formula	space group	case	theory	remark	result
orthorhombic C$_{4}$H$_{6}$O$_{2}$	Fdd2, orthorhombic	at a pressure of 2 GPa	HSE06+D3	-	m$_{e}$* 1.53 m_e
monoclinic C$_{2}$H$_{5}$O$_{3}$Re	P2$_{1}$/c, monoclinic	at a pressure of 6 GPa	rVV10	doubtful	hole effective mass (harmonic mean over directions) 2.682 m_e
monoclinic C$_{4}$MnNS$_{5}$	C2/c, monoclinic	at a pressure of 1 GPa	rVV10	-	m$_{e}$* 1.96 m_e
InAl2B2Sb4P	Imm2	-	DFT (PBEsol)	-	hole effective mass (harmonic mean over directions) 0.170 m_e
NaAgRuCl6	P312	-	DFT (PBEsol)	-	magnetization M 0.22 μB/atom
C4H12Cl2PtS2	P21/c	at 0.5 GPa	vdW-DF-C09	-	calculated bandgap 2.46 eV
hexagonal SnCu$_{2}$	P6$_{3}$/mmc, hexagonal	-	r2SCAN meta-GGA	-	DOS within ~0.2 eV of E$_{F}$ 0.266 states/eV per atom
cubic CoTiP	F$\bar{4}$3m, cubic	-	DFT-LDA	-	bulk modulus B$_{0}$ 215 GPa